Computed values

With r²SCAN+rVV10, we obtain for monoclinic Tl₂Po₅ in C2/m, no. 12 a V_zz at the Tl nucleus of 8.09 ×10²¹ V/m² and an asymmetry parameter η of the Tl EFG tensor of 0.63.
With r²SCAN+rVV10, we obtain for CsYMgI6 in P312 a V_zz at the Mg nucleus of -0.123 ×10²¹ V/m², an asymmetry parameter η of the Mg EFG tensor of 0.00, a magnitude of the Mg quadrupole coupling constant of 0.593 MHz, a position of the highest-frequency peak in the magnesium NQR spectrum of 0.178 MHz, a V_zz at the I nucleus of -16.7 ×10²¹ V/m² and an asymmetry parameter η of the I EFG tensor of 0.24.
Calculations on La4CuAl3O12 in Im-3m with r²SCAN yield a V_zz at the La nucleus of 0.60 ×10²¹ V/m², an asymmetry parameter η of the La EFG tensor of 0.01, a magnitude of the La quadrupole coupling constant of 2.98 MHz, a position of the highest-frequency peak in the lanthanum NQR spectrum of 0.638 MHz, a V_zz at the Cu nucleus of -0.017 ×10²¹ V/m² and an asymmetry parameter η of the Cu EFG tensor of 0.22.
With r²SCAN, we obtain for rhombohedral ThRhH₆ in R-3m, no. 166 a V_zz at the Th nucleus of 23.7 ×10²¹ V/m², an asymmetry parameter η of the Th EFG tensor of 0.00, a magnitude of the Th quadrupole coupling constant of 1781 MHz, a position of the highest-frequency peak in the thorium NQR spectrum of 534 MHz, a V_zz at the Rh nucleus of -1.52 ×10²¹ V/m² and an asymmetry parameter η of the Rh EFG tensor of 0.00.
With r²SCAN, we obtain for monoclinic Y₄AlSe₂S in P2/m, no. 10 a V_zz at the Al nucleus of 2.75 ×10²¹ V/m², an asymmetry parameter η of the Al EFG tensor of 0.03, a magnitude of the Al quadrupole coupling constant of 9.74 MHz, a position of the highest-frequency peak in the aluminum NQR spectrum of 2.92 MHz, a V_zz at the S nucleus of 1.56 ×10²¹ V/m² and an asymmetry parameter η of the S EFG tensor of 0.68.
With r²SCAN, we obtain for tetragonal ScHfRh₂ in P4/mmm, no. 123 a V_zz at the Sc nucleus of -0.43 ×10²¹ V/m², an asymmetry parameter η of the Sc EFG tensor of 0.00, a magnitude of the Sc quadrupole coupling constant of 2.28 MHz, a position of the highest-frequency peak in the scandium NQR spectrum of 0.488 MHz, a V_zz at the Rh nucleus of 0.17 ×10²¹ V/m² and an asymmetry parameter η of the Rh EFG tensor of 0.00.
Calculations on tetragonal Na₃NpF₈ in I4/mmm, no. 139 with r²SCAN+U yield a V_zz at the F nucleus of 6.62 ×10²¹ V/m² and an asymmetry parameter η of the F EFG tensor of 0.24.
Calculations on trigonal KGaPaBr₆ in P-31c, no. 163 with r²SCAN+rVV10 yield a V_zz at the K nucleus of 0.44 ×10²¹ V/m², an asymmetry parameter η of the K EFG tensor of 0.00, a magnitude of the K quadrupole coupling constant of 0.642 MHz, a position of the highest-frequency peak in the potassium NQR spectrum of 0.321 MHz, a V_zz at the Ga nucleus of 0.48 ×10²¹ V/m² and an asymmetry parameter η of the Ga EFG tensor of 0.00.